Computed values

CrNb<sub>3</sub>S<sub>6</sub> (P6<sub>3</sub>22, no. 182), (0001) surface plane, a half layer of Cr termination above 3 S; r²SCAN; Δz of surface Cr (positive away from the slab center) -0.21 Å
UCo (I2<sub>1</sub>3, no. 199), (110) surface plane, U termination above UCo; r²SCAN; Δz of surface U (positive away from the slab center) -0.09 Å
Ba<sub>3</sub>(BO<sub>3</sub>)As (P6<sub>3</sub>/mmc, no. 194), (10-13) surface plane, a half layer of As termination above BaO<sub>3</sub>; r²SCAN; Δz of surface As (positive away from the slab center) -0.41 Å
HfNi<sub>2</sub>Si<sub>2</sub> (I4/mmm, no. 139), (101) surface plane, a half layer of Hf termination above Ni; r²SCAN; Δz of surface Hf (positive away from the slab center) -0.40 Å
GeNb<sub>3</sub>O<sub>6</sub> (P6<sub>3</sub>/mcm, no. 193), (0001) surface plane, a half layer of Ge termination above 3 O; r²SCAN; Δz of surface Ge (positive away from the slab center) -0.38 Å
Sn<sub>4</sub>(C<sub>2</sub>O<sub>4</sub>)(PO<sub>4</sub>)<sub>2</sub> (P2<sub>1</sub>/c, no. 14), (010) surface plane, O (out of CO) termination above Sn, O (out of SnO), O, P, O, Sn (out of SnO), C (out of CO), 4 O, CO, Sn, SnO, O, O, P, P, O, O, SnO, Sn, CO and 4 O; r²SCAN; Δz of surface O (positive away from the slab center) -0.03 Å
Pd<sub>5</sub>As (C2/m, no. 12), (001) surface plane, a half layer of Pd termination above Pd; r²SCAN; Δz of surface Pd (positive away from the slab center) -0.24 Å
ThCr2Si2-type SrPd<sub>2</sub>Sb<sub>2</sub>, (103) surface plane, Pd termination above Sb; r²SCAN; Δz of surface Pd (positive away from the slab center) -0.62 Å
ZnScInS<sub>4</sub> (Imma, no. 74), (011) surface plane, a half layer of In termination above Zn; r²SCAN; Δz of surface In (positive away from the slab center) -0.42 Å
Y<sub>4</sub>RhIr<sub>2</sub> (R-3m, no. 166), (10-11) surface plane, Y termination above Ir, Y and Rh; r²SCAN; Δz of surface Y (positive away from the slab center) -0.05 Å
NaVSi<sub>2</sub>O<sub>6</sub> (C2/c, no. 15), (110) surface plane, O termination above VO; r2SCAN+U; Δz of surface O (positive away from the slab center) 0.09 Å
ordered GeTe<sub>0.2</sub>Se<sub>0.8</sub> (C2/m, no. 12), (31-2) surface plane, Ge<sub>5</sub>TeSe<sub>4</sub> termination above Ge<sub>5</sub>TeSe<sub>4</sub>; r²SCAN; Δz of surface Ge (positive away from the slab center) -0.07 Å; Δz of surface Se (positive away from the slab center) 0.01 Å; Δz of surface Te (positive away from the slab center) 0.26 Å
Y<sub>3</sub>Ir (Pnma, no. 62), (100) surface plane, 2 Y termination above Ir; r²SCAN; Δz of surface Y (positive away from the slab center) -0.34 Å
F11H2KTi2 (P-1, triclinic), (1 1 0) surface, terminated by F (out of 3 F) over H, F, 2 F (out of 3 F) and K; r²SCAN; Δz of surface F (positive away from the slab center) 0.00 Å
Sn<sub>4</sub>Te<sub>5</sub> (P-3m1, no. 164), (01-11) surface plane, a half layer of Te termination above Te and Sn; r2SCAN+rVV10; Δz of surface Te (positive away from the slab center) 0.03 Å
YCo4B4 (P42/nmc), (101) surface, ending in half a plane of Y2B2 over Co; r²SCAN; Δz of surface Y (positive away from the slab center) 0.06 Å; Δz of surface B (positive away from the slab center) -0.23 Å
Ti<sub>4</sub>InN (Cmcm, no. 63), (100) surface plane, Ti<sub>4</sub>InN termination above Ti<sub>4</sub>InN; r²SCAN; Δz of surface In (positive away from the slab center) 0.04 Å; Δz of surface N (positive away from the slab center) 0.05 Å
K<sub>3</sub>BS<sub>3</sub> (P2<sub>1</sub>/c, no. 14), (001) surface plane, K termination above KS; r2SCAN+rVV10; Δz of surface K (positive away from the slab center) -0.07 Å
ordered GeSe<sub>0.25</sub>S<sub>0.75</sub> (P-1, no. 2), (1-12) surface plane, SeS termination above 2 S; r2SCAN+rVV10; Δz of surface S (positive away from the slab center) -0.08 Å; Δz of surface Se (positive away from the slab center) 0.10 Å
CaSi<sub>2</sub>B<sub>2</sub>O<sub>8</sub> (P-1, no. 2), (001) surface plane, O termination above 2 O; r²SCAN; Δz of surface O (positive away from the slab center) -1.07 Å
α-P<sub>3</sub>N<sub>5</sub> (C2/c, no. 15), (20-1) surface plane, a half layer of P termination above P and N; r²SCAN; Δz of surface P (positive away from the slab center) 0.11 Å
ErGa (Cmcm, no. 63), (110) surface plane, Er termination above Ga; r²SCAN; Δz of surface Er (positive away from the slab center) -0.31 Å
Rh<sub>2</sub>TiAl (I4/mmm, no. 139), (001) surface plane, a half layer of TiAl termination above 2 Rh; r²SCAN; Δz of surface Ti (positive away from the slab center) -0.38 Å; Δz of surface Al (positive away from the slab center) -0.29 Å
HfTaFe<sub>4</sub> (F-43m, no. 216), (110) surface plane, a half layer of Fe termination above HfTaFe<sub>2</sub>; r²SCAN; Δz of surface Fe (positive away from the slab center) -0.10 Å